AuScGe in P6₃mc, (112̄0)-oriented surface, 6.5 Å film by r²SCAN => work function 4.38 eV
AlGa₂In₅Sb₈ in Amm2, Sn(In) (site 3 of 3), 20% Sn by r²SCAN => lattice constant a 4.591 Å, lattice constant b 18.13 Å, lattice constant c 12.82 Å, mean distance from the doped site to its 4 nearest neighbours 2.877 Å, change in volume per atom 1.763 %
Ti₂PbBaO₆ in I4mm, N(O) (next to 2 Ti), 1 in 24 by HSE (remark: doubtful) => calculated widest gap near the Fermi level 1.773 eV
GeSiO₄ in Cmmm, (010)-oriented surface, 12.3 Å film by SevenNet-0 (machine-learned potential) => surface energy 0.91 J/m²